{"compound": "IInO6Sr", "space_group": "P312, no. 149", "system": "on the lattice of RaInO6I", "method": "DFT-HSE06", "calculated electronic band gap [eV]": 3.83}